Simulation summary

Calculations on an O atom (bonded to 4 Zn at 1.93 to 2.03 Å) in amorphous In-Zn oxide (In:Zn = 1:3) (defect-free, quenched sample 6) with r²SCAN with semicore states (remark: such values missed their lab check; a learned potential made the glass) yield a C_Q(¹⁷O) of -1.97 MHz.
With r2SCAN, we obtain for an O atom (bonded to 4 Zn; 3.14 Å from the defect) at an O vacancy holding one H (charge +1; as H on metal; the missing O was bonded to 2 Ga and 1 Zn; nearest metals Ga at 1.8 Å, Zn at 2.1 Å, Ga at 2.8 Å, Zn at 2.9 Å and Ga at 3.2 Å) in amorphous Ga-Zn oxide (Ga:Zn = 1:1) (remark: not checked against measurements; a learned potential made the glass; without the cell's charged background, about 0.2 eV higher per unit of positive charge; with the core hole its sign may differ) an O 1s binding energy shift without final-state effects, relative to the O average in the defect-free film of -0.49 eV and an initial-state O 1s core-level binding energy shift relative to the same atom in the defect-free structure of 0.09 eV.
Calculations on the reaction HCl(g) → HCl(surface, split or whole) on bare SrO-terminated tetragonal SrTiO3(001) after adsorption of 14.9 HCl per nm² (1.21 nm^2 surface supercell) with r²SCAN+rVV10 (remark: not checked against measurements; a lower structure may exist; a rebuilt layer, which a real surface needn't reach) yield an average reaction energy from zero to this coverage of -1.51 eV and a ΔEr averaged over the coverage interval starting at 9.9 nm⁻² and ending at this coverage of -1.00 eV.
With rev-vdW-DF2//r²SCAN+rVV10, we obtain for the reaction O-H* + Al(acac)3 → O-Al(acac)2* + Hacac (first ligand exchange) on hydroxylated α-Al2O3(0001), with 15.3 bridging OH per nm² (1.37 nm² cell) (remark: not checked against measurements; a bond of the adsorbed molecule has already changed; includes a rearrangement of the surface) a ΔE_ads of the pre-reaction complex (negative when bound) of -1.33 eV.
With r²SCAN-D4/SMD//B3LYP-D4, we obtain for Si–C bond cleavage in the low-k organosilicate cluster model Si(OSiH3)2(OH)–CH3 by F⁻ with NH4⁺ in aqueous solution (3 more waters included explicitly, 1 mol dm⁻³ etchant with its components already associated, proceeds associatively, not by the lowest path found) (remark: this method missed its lab check) a Gibbs free energy barrier at 25 °C (largest rise from the reactants or any preceding minimum) of 161.9 kJ mol⁻¹.
With rev-vdW-DF2, we obtain for the surface step Al(Me-amd)(CH3)* → Al(CH3)* + Me-amd* on the Al/Ru-terminated RuAl(110) surface (Me-amd: N,N'-dimethylacetamidinate) (remark: this method puts whole depositions too far uphill) a surface reaction energy ΔE, each adsorbate in its own cell of -0.10 eV.
With LAK on r²SCAN geometries, we obtain for MgZnO2:W (space group Pmc2₁) with W substituting 6.25% of Zn, [W_Zn] = 1.3×10²¹ cm⁻³ (ordered alloy, periodic array of neutral dopants, at the undoped r2SCAN lattice, site symmetry 1, no spin-orbit coupling) (remark: not checked against measurements; another form is close in energy, and other methods may prefer it; one dopant per cell can't show mixed charge states) a number of itinerant carriers in the host bands per dopant of 0.00.
With r2SCAN, we obtain for a freestanding 0.71-nm-thick (0001)-oriented thin film of WC (tungsten monocarbide) (P-6m2) (5 atomic layers thick, W-terminated top and bottom, top side covered with 6.8 ordered F adatoms per nm²) a density of states at the Fermi energy per conductor atom of 0.420 states/(eV atom).
With PBEsol on HSE06 geometries, we obtain for a regular Si-Si bond with added H and OH (charge 0; 1.0 Å into the Si from the interface; nearest its centre are O at 1.0 Å, H at 1.4 Å and Si at 1.5 Å) in a stack of nitrided SiO2/Si(001) (remark: atoms' shifts narrowly missed their lab check; one small model of the interface) a change in initial-state O 1s binding energy caused by the defect at one atom 3.9 Å from its centre of 0.06 eV, a change in initial-state Si 2p binding energy caused by the defect at one atom 4.4 Å from its centre of -0.16 eV, a change in initial-state Si 2p binding energy caused by the defect at one atom 4.6 Å from its centre of -0.11 eV, a change in initial-state Si 2p binding energy caused by the defect at one atom 4.8 Å from its centre of -0.07 eV, an initial-state Si 2p core-level shift (CLS) in binding energy due to the defect for a single atom at 5.1 Å from its centre (lower in value of 2 inequivalent sites there) of -0.07 eV and a defect-induced Si 2p core-level binding energy shift (initial-state approximation, single atom at 5.1 Å from the defect centre, higher-valued of 2 groups there) of -0.01 eV.
Calculations on the gas-phase reaction [ZnMe(OEt)]2 → 2 ZnMe(OEt) with a collision-limit estimate on ωB97M-V//PBE0-D3(BJ) (remark: not checked against measurements) yield a log₁₀ of the upper-bound high-pressure-limit rate coefficient in s⁻¹ at 200 °C of 1.7, a log₁₀ of the upper-bound high-pressure-limit rate coefficient in s⁻¹ at 300 °C of 4.7 and a log₁₀ of the upper-bound high-pressure-limit rate coefficient in s⁻¹ at 400 °C of 6.8.
With optB88-vdW//rev-vdW-DF2, we obtain for the reaction Cu(P(CH3)3)(acac)* → Cu(acac)* + P(CH3)3* on Al/Cu-terminated η2-CuAl(001) (axes b < c < a) (acac: acetylacetonate) (remark: this method puts whole depositions too far uphill) a surface reaction energy ΔE, each adsorbate in its own cell of -0.40 eV.
Calculations on the Y_Hf–Sn_Hf pair in monoclinic hafnium(IV) oxide (P21/c) (charge +1, spin 1, about C1 symmetry, nucleus: Hf with 7 O at 2.01 to 2.34 Å, 3.8 Å from the atom with the most spin) with HSE06 (remark: the isotropic part lacks core polarization) yield an isotropic component of the ¹⁷⁷Hf hyperfine tensor of -12.9 MHz and a dipolar ¹⁷⁷Hf hyperfine coupling constant T (A∥ = a_iso + 2T) of 0.52 MHz.